First-principles data

orthorhombic ordered ZnGeP0.5As1.5 [Amm2]
functional: DFT (PBEsol)
density of states within about 0.4 eV of the Fermi level: 0.174 states/eV per atom
energy relative to the C2 order: 61.51 meV/atom

n-butane (C4H10), external pressure of 3 GPa
functional: r2SCAN+D3(BJ)
theoretical smallest direct gap: 8.071 eV

hexagonal Hg3Ni2Y3 [P-62m]
functional: AM05
density of states within about 0.2 eV of the Fermi level: 0.655 states/eV per atom

monoclinic Be2NaP3Zn2 [C2/m], 67% unlike-species pairs, R-3m ordering
functional: hybrid DFT (HSE06)
volume: 16.8 Å³/atom

Nb2Se3 [P21/m], +3.6% biaxial strain in the (100) plane, other dimensions held
functional: GFN1-xTB (tight binding)
density of states within about 0.2 eV of the Fermi level: 1.230 states/eV per atom
energy relative to the unstrained cell: 21.12 meV/atom
mean in-plane stress, positive in tension: 4.361 GPa

rhombohedral AlGa2LuNi4 [R-3m], (10-10) in-plane biaxial strain of +1%
functional: WC
density of states within about 0.2 eV of the Fermi level: 0.477 states/eV per atom

orthorhombic Br3K2Tl [Immm]
functional: RS-DDH
theoretical smallest direct gap: 5.567 eV

RbIF [I4/mmm]
functional: DFT (r2SCAN)
electron effective mass: 0.90 m_e

tetragonal CoHf4P [P4/mcc], -0.75% axial strain in the [001] direction
functional: DFT (PBEsol)
remark: doubtful
energy relative to the unstrained cell: 0.604 meV/atom

cubic HfLiPd2 [Fm-3m]
functional: DFT (r2SCAN)
density of states within about 0.2 eV of the Fermi level: 0.566 states/eV per atom
mean Fermi velocity: 6.304 10⁵ m/s
shear modulus (Hill average): 15.65 GPa
Young's modulus (Hill average): 45.09 GPa
elastic constant C11: 133.9 GPa
elastic constant C12: 124.5 GPa

TiWCo4Ag2 [P-4m2]
functional: MACE-MPA-0 (machine-learned potential)
elastic constant C44: 77.53 GPa
Poisson's ratio (Hill average): 0.340

monoclinic ordered GeS0.25Se0.5Te0.25 [P2/m], external pressure of 1.5 GPa
functional: WC
theoretical band gap: 0.00 eV